* Si: the Si(001) surface with 3 O and 1 H added, structure 0edd34: r2SCAN energy from the start -8.80 eV